DFT results

TaMoCN in No. 156, ε_biax = -0.5% in the (0001) plane by GGA-PBEsol => average volume per atom 10.4 Å3/atom
Hf2MoGe2 in No. 127 by SG4 => average volume per atom 17.0 Å3/atom